Ti(N(CH3)2)3Cp adsorbed on Si/Ti-terminated C54-TiSi2(131) (axes a < b < c) by rev-vdW-DF2 (remark: some starts fell apart, so it may be short-lived) -> maximum Ti-C bond length within the adsorbate 2.67 angstrom, longest carbon-carbon bond length in the adsorbate 1.44 angstrom, internal Ti-H bond length of the adsorbate 2.05 angstrom